Calculated properties

reaction Mo(Cp)* + O* → Mo(cyclo[CCHCHCHCH])* + OH* on Mo(110) / RPBE//rev-vdW-DF2 (remark: the barrier may be far too high, as the path may not begin at the reactant's lowest pose) / reaction barrier referenced to the separately adsorbed reactants 1.48 eV
NH2/H-terminated AlN(10-10) (one NH2 on each surface Al, one H on each surface N), band of the rock of CH3 bonded to Si (the highest in wavenumber of 3 such; 3 modes per cell) at the reacting site after the step N-H* + SiMe3(NMe2) → N-SiMe3* + HNMe2, simulation cell of 0.9 nm² / DFT-PBEsol (remark: the product may have lower forms) / intensity-weighted mean harmonic frequency 808 cm^-1
gaseous NbF4(NiPr2) / PBE0-D3(BJ) / d_min(Nb-F), central atom to ligand 1.865 angstrom / largest Nb-F separation between central Nb and a ligand F 1.889 angstrom / Nb-N bond distance, center to ligand 1.905 angstrom / q(Nb) of the central atom, IAO 2.00 e / Bader charge of the central Nb atom 2.94 e
ZrO2, polar orthorhombic phase (Pca21), (001) film at -2% in-plane biaxial strain, single-domain switching, polar and nonpolar (spacer) layers trading places / r2SCAN+rVV10 (remark: this method missed its lab check; real films switch at far lower fields) / intrinsic coercive field from max. dE/dP along the path, forward switching 11.9 MV/cm / Ec (intrinsic, max. path slope, backward) 12.1 MV/cm
the aqueous cleavage of the Si-O bond of Si(OSiH3)F2-OSiH3 (a cluster model of SiO2) by HCl, 3 further explicit waters, etchant at 1 mol/L, its parts already together, associative path / ωB97M-V/SMD//B3LYP-D4 (remark: this method missed its lab check) / product-complex free energy at 25 °C, referenced to the free reactants 66.6 kJ/mol
amorphous Ga-Zn mixed oxide with a molar Ga-to-Zn ratio of 1:5, O atom (bonded to 4 Zn; 2.85 Å from the defect) at interstitial H (charge +1; as a hydroxyl; nearest metals Ga at 2.3 Å, Zn at 2.6 Å, Ga at 2.7 Å, Zn at 2.9 Å and Zn at 3.1 Å) / DFT (r2SCAN) (remark: such values missed their lab check; a learned potential made the glass; the sign means little, as η is near 1) / C_Q (e²qQ/h) of ¹⁷O 1.82 MHz / electric-field-gradient (EFG) asymmetry η 0.96
polycrystalline C11b WSi2 interconnect line with no liner, 2:1 depth:width trench, 295 K, diffuse surface scattering, grain length = wire width / PBEsol + a Boltzmann-Landauer line model (remark: not checked against measurements; some of the line model's inputs missed their lab checks; the grain boundaries' resistance may depend on the cell; the grain boundaries' resistance may not be converged; another form of a grain boundary would change it) / per-length wire resistance in a 8 nm wide trench 21000 Ω/μm / per-length wire resistance in a 10 nm wide trench 10800 Ω/μm / per-length wire resistance in a 15 nm wide trench 3300 Ω/μm / per-length wire resistance in a 20 nm wide trench 1430 Ω/μm / per-length wire resistance in a 50 nm wide trench 104 Ω/μm
CCH2CHC on CN/Ru(0001) at a precoverage of 2.0 CN/nm², A = 1.02 nm² / rev-vdW-DF2 / Bader charge on the adsorbate (net) -0.82 e / ΔWF on adsorption -0.49 eV / highest harmonic wavenumber of the adsorbate 3029 cm^-1
amorphous Ga-Zn oxide (Ga:Zn = 2:1), Zn atom (bonded to 3 O; 3.70 Å from the defect) at an O vacancy (charge +2; the missing O was bonded to 1 Ga and 2 Zn; nearest metals Ga at 1.9 Å, Zn at 2.9 Å, Ga at 2.9 Å, Zn at 3.0 Å and Zn at 3.1 Å) / HSE06 on r2SCAN geometries (remark: such values missed their lab check; a learned potential made the glass) / ⁶⁷Zn quadrupole coupling constant (C_Q) 58.5 MHz
clean TiN(100), inhibitor layer of imidazole (bound by imidazole → C3H3N2* + ½ H2), supercell area of 1.78 nm² / r2SCAN+rVV10 (remark: this method missed its lab check on layers' densities and losses) / reaction energy per molecule for raising the grafting density from 0 to 0.6 nm⁻² -1.32 eV / reaction energy per molecule for raising the grafting density from 0.6 to 1.1 nm⁻² -1.33 eV / reaction energy per molecule for raising the grafting density from 1.1 to 1.7 nm⁻² -1.35 eV / reaction energy per molecule for raising the grafting density from 1.7 to 2.2 nm⁻² -1.14 eV / reaction energy per molecule for raising the grafting density from 2.2 to 3.4 nm⁻² -0.95 eV / reaction energy per molecule for raising the grafting density from 3.4 to 3.9 nm⁻² -0.93 eV
zb-Zn0.67Mg0.33O:Be with Be on 8.33% of cation sites, unstressed, disorder represented by a single Zn28Mg16Be4O48 quasirandom cell / HSE06 on r2SCAN+rVV10 geometries (remark: this method missed its lab check) / calculated bandgap energy (counting any defect levels) 3.47 eV
dissociation of adsorbed SiH3OH into adsorbed SiH3 and adsorbed OH on the Ru/Si-terminated (110) surface of CsCl-type RuSi / rev-vdW-DF2 (remark: this method missed its lab check; it probably has a faster way to split) / energy barrier for the surface reaction from the adsorbed initial state 0.93 eV / energy of the activated complex relative to the reactant in the gas phase -0.83 eV
H-capped Si(100)-(2×1) dimer surface, one H per dimer atom, after F substitution of 3.4 H per square nanometre, reaction H(surface) + 1/2 F2(g) → F(surface) + 1/2 H2(g), cell area 1.18 nm² / r2SCAN+rVV10 (remark: this method missed its lab check on metals) / mean ΔE_rxn from zero up to this coverage -3.82 eV
tBuCOOH adsorbed on hydroxylated anatase TiO2(001), with 4.7 terminal OH per nm², coverage 0.78 per nm², intact / ωB97M-V//r2SCAN+rVV10 (remark: not checked against measurements; the real surface's reconstruction is left out) / Ead (negative values indicate attraction to the surface) -0.97 eV
H interstitial near the amorphous HfO2/amorphous SiO2 interface, on the a-HfO2 side, 4.0 Å from interface 2, bonds: 1 O at charge +1, 3 Hf at charge -1 / DFT (r2SCAN) (remark: one site in one model; a metastable level in HSE06; the H stays a proton, with its electrons on the stack's own atoms; not converged with the cell's size; the same calculation in HSE06 missed its lab check) / ε(+1/0) − E_VBM, a-HfO2 4.20 eV
P42/nmc tetragonal ZrO2 containing 6.25% titanium on the metal sites, coherent with the (111) plane of the polar phase at +1% biaxial strain, in its own most stable orientation, one SQS supercell (Zr30Ti2O64) / DFT (LDA) (remark: not checked against measurements) / shortest axis of the pseudocubic unit cell 5.023 angstrom / middle pseudocubic lattice parameter 5.036 angstrom / longest pseudocubic lattice parameter 5.150 angstrom